| Formula | System | Functional | Remark | ⟨q_Bader⟩ before modification, surface Zn sites taking up 1 added H [e] | Mean Bader charge of surface Zn bonded to 1 added H, after modification [e] | Initial mean bond distance to back-bonded O neighbors, intact bonds, for surface Zn that takes up 1 added H [Å] | avg. Zn-O back bond length, modified surface, intact bonds, surface Zn with 1 added H [Å] |
|---|---|---|---|---|---|---|---|
| initially bare amorphous-phase InGaZnO4 after a surface uptake of 6.9 × 10¹⁴ H atoms/cm² | cell area 1.16 nm² | r2SCAN+rVV10 | a rebuilt layer, which a real surface needn't reach; one patch of a glass that a learned potential made | 1.28 | 1.20 | 1.912 | 1.962 |